{"compound": "BaCu2Se2", "space_group": "Pnma", "method": "HSE06 with spin-orbit coupling", "excess of the least direct gap over the band gap by HSE06 with spin-orbit coupling [eV]": 0.00, "narrowing of HSE06's band gap by spin-orbit coupling [eV]": 0.05}
{"compound": "CsPbBiF6", "space_group": "P-1", "method": "HSE06 with spin-orbit coupling", "excess of the least direct gap over the band gap by HSE06 with spin-orbit coupling [eV]": 0.05, "narrowing of HSE06's band gap by spin-orbit coupling [eV]": 0.69}
{"compound": "MgCd2S3", "space_group": "Cmc21", "method": "HSE06 with spin-orbit coupling", "excess of the least direct gap over the band gap by HSE06 with spin-orbit coupling [eV]": 0.00, "narrowing of HSE06's band gap by spin-orbit coupling [eV]": 0.02}
{"compound": "Pb3Te2Se", "space_group": "Imm2", "method": "HSE06 with spin-orbit coupling", "excess of the least direct gap over the band gap by HSE06 with spin-orbit coupling [eV]": 0.02, "narrowing of HSE06's band gap by spin-orbit coupling [eV]": 0.72}
{"compound": "CdSnS2", "space_group": "R-3m", "method": "HSE06 with spin-orbit coupling", "excess of the least direct gap over the band gap by HSE06 with spin-orbit coupling [eV]": 0.37, "narrowing of HSE06's band gap by spin-orbit coupling [eV]": 0.02}
{"compound": "CsAlTeS", "space_group": "Cc", "method": "HSE06 with spin-orbit coupling", "excess of the least direct gap over the band gap by HSE06 with spin-orbit coupling [eV]": 0.17, "narrowing of HSE06's band gap by spin-orbit coupling [eV]": 0.08}
{"compound": "RaIBr", "space_group": "Pnma", "method": "HSE06 with spin-orbit coupling", "excess of the least direct gap over the band gap by HSE06 with spin-orbit coupling [eV]": 0.00, "narrowing of HSE06's band gap by spin-orbit coupling [eV]": 0.32}
{"compound": "NaBi3O4Cl2", "space_group": "Amm2", "method": "HSE06 with spin-orbit coupling", "excess of the least direct gap over the band gap by HSE06 with spin-orbit coupling [eV]": 0.44, "narrowing of HSE06's band gap by spin-orbit coupling [eV]": 0.43}